When the ligand transfer F* + Sn(CH3)4 → CH3* + SnF(CH3)3, which hands CH3 to a top Hf atom (originally bonded to 6 F) on HfF4(100) (1.52 nm² cell) is calculated with r2SCAN+rVV10, the length of the C–Hf bond formed in the reaction, in the product geometry is 2.16 Å.